BLYP+SOC predicts that MgV2Rh3 (P4/mmm) has a near-Fermi-level density of states (DOS, window half-width ≈ 0.2 eV) of 1.177 states/eV per atom.
MGGAC predicts that ZrCuSn (P63mc) (+1.5% biaxial strain in the (0001) plane, other dimensions held) has a near-Fermi-level density of states (DOS, window half-width ≈ 0.2 eV) of 0.344 states/eV per atom.
revTPSS predicts that ZrTaW2Si2 (Fmm2) has a near-Fermi-level density of states (DOS, window half-width ≈ 0.2 eV) of 0.758 states/eV per atom.
r²SCAN gives Sc3GeSe2 (Immm) (uniaxial ε_[100] = +3%, ε⊥ = 0) a near-Fermi-level density of states (DOS, window half-width ≈ 0.2 eV) of 0.349 states/eV per atom, a strain energy per atom of 8.443 meV/atom and an applied uniaxial stress (σ > 0 for tension) of 4.192 GPa.
OFR2 gives Pt3Ag2Cu (P-3m1) a near-Fermi-level density of states (DOS, window half-width ≈ 0.2 eV) of 0.414 states/eV per atom.
rev-vdW-DF2 predicts that In4N2PBi (P3m1) has a near-Fermi-level density of states (DOS, window half-width ≈ 0.2 eV) of 0.252 states/eV per atom.
r²SCAN+SOC gives Sr2CuZn (R3m) a near-Fermi-level density of states (DOS, window half-width ≈ 0.2 eV) of 0.664 states/eV per atom and a mean Fermi speed of 5.221 10⁵ m/s.
r²SCAN gives ordered Ge0.5SiSn0.5C (I-4m2) a near-Fermi-level density of states (DOS, window half-width ≈ 0.2 eV) of 0.079 states/eV per atom.
r²SCAN gives Y2Si3 (Fdd2) a near-Fermi-level density of states (DOS, window half-width ≈ 0.2 eV) of 0.385 states/eV per atom.
BEEF-vdW predicts that WMo8 (I4/mmm) ((100)-plane biaxial strain: +2.4%) has a near-Fermi-level density of states (DOS, window half-width ≈ 0.2 eV) of 0.643 states/eV per atom.
PBEsol gives Li2PtSb (F-43m) a near-Fermi-level density of states (DOS, window half-width ≈ 0.2 eV) of 0.299 states/eV per atom, a mean Fermi speed of 8.335 10⁵ m/s, an arithmetic mean of the Voigt and Reuss shear moduli of 33.32 GPa, a VRH-averaged elastic modulus E of 89.02 GPa, a c11 of 106.3 GPa and a c12 of 82.32 GPa.
LDA predicts that Hf2Zr2O (P4/mmm) has a near-Fermi-level density of states (DOS, window half-width ≈ 0.2 eV) of 0.729 states/eV per atom.
r²SCAN predicts that Zr4PtGe (I422) has a near-Fermi-level density of states (DOS, window half-width ≈ 0.2 eV) of 1.022 states/eV per atom, a direction-averaged Drude plasma frequency of 3.034 eV, a basal-plane Drude plasma energy ħω_p of 2.900 eV, a ħω_p,c of 3.286 eV, a direction-averaged ρλ of 16.29 10⁻¹⁶ Ω m² and a ρ0λ within the basal plane of 16.70 10⁻¹⁶ Ω m².
PBEsol predicts that SrAuIn2Ge (I4mm) (uniaxial [110] strain of +1%) has a near-Fermi-level density of states (DOS, window half-width ≈ 0.2 eV) of 0.268 states/eV per atom, a strain energy per atom of 0.577 meV/atom and an applied uniaxial stress (σ > 0 for tension) of 0.725 GPa.
r²SCAN predicts that Sc3FeO (Pm-3m) ((111)-plane biaxial strain: -1.5%) has a near-Fermi-level density of states (DOS, window half-width ≈ 0.2 eV) of 0.904 states/eV per atom, a spin polarisation of the electronic states near the Fermi level of 38.96 %, a maximum local spin moment of 2.838 μ_B, a strain energy per atom of 4.976 meV/atom and an average in-plane normal stress (+ tensile, − compressive) of -3.436 GPa.
LDA gives In2GaBi3 (I-4m2) a near-Fermi-level density of states (DOS, window half-width ≈ 0.2 eV) of 0.098 states/eV per atom.